crystal & space group & system & theory & remark & result \\
\hline
Y3Rh4In7 & P-1 & neutral Rh vacancy (9-fold site), 28-atom cell & r²SCAN & - & average DOS within approximately ±0.4 eV of the Fermi level 0.503 states/eV per atom \\
Mn$_2$Fe$_2$CoPd$_2$Ni & Fmmm, orthorhombic & - & r²SCAN & - & average DOS within approximately ±0.4 eV of the Fermi level 0.642 states/eV per atom; spin polarisation in the vicinity of the Fermi level -54.42 %; highest spin magnetic moment among all atomic sites 3.742 μ_B \\
Pt2NiCu5 & Pbam & neutral Ni vacancy, 32-atom cell & GGA-PBEsol & - & average DOS within approximately ±0.4 eV of the Fermi level 0.775 states/eV per atom \\
Pt$_7$Sn intermetallic & Fm-3m, cubic & substitutional Zn impurity at the Sn site (ZnSn), 1 in 4 & vdW-DF2 & - & average DOS within approximately ±0.4 eV of the Fermi level 1.195 states/eV per atom \\
ZrTiZnGa intermetallic & I-4m2, tetragonal & substitutional Sc impurity at the Zr site (ScZr), 1 in 8 & r2SCAN+SOC & - & average DOS within approximately ±0.4 eV of the Fermi level 0.725 states/eV per atom \\
Sc$_4$RhAg$_3$ intermetallic & P4/mmm, tetragonal & - & r²SCAN & - & average DOS within approximately ±0.4 eV of the Fermi level 0.760 states/eV per atom \\
palladium telluride Pd$_3$Te$_2$ & Cmcm, orthorhombic & substitutional Pt impurity at the Pd site (PtPd) (9-fold site), 16.7% Pt & r²SCAN & - & average DOS within approximately ±0.4 eV of the Fermi level 0.495 states/eV per atom \\
Y$_4$SiAs$_2$Se & I-4m2, tetragonal & - & HSE & - & average DOS within approximately ±0.4 eV of the Fermi level 0.116 states/eV per atom \\
barium titanium tantalum oxide Ba$_2$TiTaO$_6$ & Fm-3m, cubic & - & DFT-LDA & doubtful & average DOS within approximately ±0.4 eV of the Fermi level 0.220 states/eV per atom \\
Pd$_5$Au$_2$Al intermetallic & I4/mmm, tetragonal & neutral Pd vacancy defect (VPd) (next to 4 Al and 8 Pd), 32-atom cell & vdW-DF & - & average DOS within approximately ±0.4 eV of the Fermi level 0.594 states/eV per atom \\
Rh3PtTe8 & C2/m & neutral Rh-on-Te antisite (site 1 of 3), 36-atom cell & HSE & - & average DOS within approximately ±0.4 eV of the Fermi level 0.411 states/eV per atom \\
ordered TaW$_{1.5}$Mo$_{1.5}$ & Pmm2, orthorhombic & - & HSE & - & average DOS within approximately ±0.4 eV of the Fermi level 0.368 states/eV per atom \\
Ti2CrTa3C6 & P-1 & - & HSE & - & average DOS within approximately ±0.4 eV of the Fermi level 0.195 states/eV per atom; spin polarisation in the vicinity of the Fermi level -7.08 %; highest spin magnetic moment among all atomic sites 2.404 μ_B \\
strontium lanthanum ruthenium germanide SrLaRu$_2$Ge$_2$ & P4mm, tetragonal & - & AM05 & - & average DOS within approximately ±0.4 eV of the Fermi level 0.656 states/eV per atom \\
Y6P3TeSe2 & P-1 & Br substituting for Se, 1 in 6 & DFT-LDA & - & average DOS within approximately ±0.4 eV of the Fermi level 0.349 states/eV per atom \\
TaPd9Ga2 & P4/mmm & neutral Ta vacancy, 48-atom cell & r2SCAN+SOC & doubtful & average DOS within approximately ±0.4 eV of the Fermi level 0.567 states/eV per atom \\
YRuZn$_2$ intermetallic & I4/mmm, tetragonal & - & GGA-PBEsol & - & average DOS within approximately ±0.4 eV of the Fermi level 0.367 states/eV per atom \\
Rh$_2$Cu$_3$Ni$_3$Pd$_4$ intermetallic & I4/mmm, tetragonal & - & r²SCAN & - & average DOS within approximately ±0.4 eV of the Fermi level 0.824 states/eV per atom; spin polarisation in the vicinity of the Fermi level -35.01 %; highest spin magnetic moment among all atomic sites 0.919 μ_B \\
MnCo2Sn & Fm-3m & Ta substituting for Sn, 1 in 8 & AM05 & - & average DOS within approximately ±0.4 eV of the Fermi level 0.472 states/eV per atom; spin polarisation in the vicinity of the Fermi level 35.49 %; net spin magnetization integrated over the cell 40.98 μ_B; highest spin magnetic moment among all atomic sites 3.325 μ_B \\
TiCu$_4$ZnAl$_2$ intermetallic & P4/mmm, tetragonal & substitutional Au impurity at the Zn site (AuZn), 1 in 4 & vdW-DF-cx & - & average DOS within approximately ±0.4 eV of the Fermi level 0.421 states/eV per atom \\
CaAuBi intermetallic & R-3m, rhombohedral & neutral Bi vacancy defect (VBi), 24-atom cell & r²SCAN & - & average DOS within approximately ±0.4 eV of the Fermi level 0.176 states/eV per atom \\
RhCu$_8$ intermetallic & I4/mmm, tetragonal & substitutional Ag impurity at the Cu site (AgCu) (next to 10 Cu and 2 Rh), 1 in 24 & GGA-PBEsol & - & average DOS within approximately ±0.4 eV of the Fermi level 0.483 states/eV per atom \\
Mg2TiSn & P4/mmm & neutral N interstitial, 32-atom cell & r²SCAN & - & average DOS within approximately ±0.4 eV of the Fermi level 0.635 states/eV per atom \\
iridium indium boride Ir$_3$InB & Pm-3m, cubic & - & r2SCAN+rVV10 & - & average DOS within approximately ±0.4 eV of the Fermi level 0.381 states/eV per atom \\